Computed values

We ran r2SCAN+rVV10 on the reaction Si-H* + GaMe3 → Si-GaMe2* + CH4 (ligand exchange on a hydrogen-ended surface) on Si(100)-(2×1), with one H on each dimer atom (1.18 nm² cell) (remark: not checked against measurements) and found that its adsorption energy before reaction (negative if bound) is -0.44 eV, its reaction energy (from the separated reactants to the separated products) is -0.93 eV, its reaction energy (from the separated reactants to the adsorbed products, before desorption) is -1.10 eV and its desorption energy of the gaseous product is 0.17 eV.

When the reaction O-Hf(NEtMe)3* + NH3 → O-Hf(NH2)(NEtMe)2* + HNEtMe (co-reactant's ligand exchange; following O-H* + Hf(NEtMe)4 → O-Hf(NEtMe)3* + HNEtMe; the grafted Hf is bonded to one O and one OH of the surface) on α-cristobalite SiO2(101) with 4.9 single silanols per nm² (1.63 nm² cell) is calculated with rev-vdW-DF2//r2SCAN+rVV10 (remark: not checked against measurements), the adsorption energy before reaction (negative if bound) is -0.75 eV and the reaction energy (from the separated reactants to the separated products, at the best site found) is -0.08 eV.